First-principles data

## CoZrTa₂O₈ [P2]
PBE+U results
maximum local spin moment: 2.750 μ_B

## Sn₂Ge₃Si₃ [P3m1]
DFT (LDA) results
E_f: 0.11 eV atom⁻¹

## Cs₂NaAlF₆ [Fm3̄m]
CHGNet 0.3.0 (machine-learned potential) results
modulus of rigidity (Hill average): 14.19 GPa
isotropic Young's modulus in the Voigt–Reuss–Hill (VRH) scheme: 38.45 GPa
elastic tensor component C11: 54.26 GPa
elastic tensor component C12: 38.93 GPa
elastic tensor component C44: 21.42 GPa
ν_VRH: 0.354

## NaAgClBr [R3m], +3% biaxial strain in the (0001) plane, other dimensions held
PBE+D3 results
lowest q = 0 optical phonon frequency ν_opt (minus sign if imaginary): 47.68 cm^-1